Within r2SCAN meta-GGA, the point defect As_N in MgNi2AuN [P4/mmm, No. 123] (dopant: As, 16.7%) is found to have a lattice parameter a of 3.825 Å, a c-axis length of 4.345 Å, an average distance from the dopant site to its 6 nearest neighbors of 2.392 Å and a per-atom volume change ΔV/V0 of 5.762 %. The point defect Pd_Co (site 4 of 6) in Ru2Co3 [P3m1, No. 156] (dopant: Pd, 16.7%) was studied in DFT-LDA, where its D(E) averaged from about 0.4 eV below to about 0.4 eV above EF equals 1.097 states/eV per atom, its spin polarisation of the electronic states near the Fermi level equals -18.08 %, its total spin magnetic moment of the cell equals 7.165 μ_B and its maximum local spin moment equals 1.744 μ_B.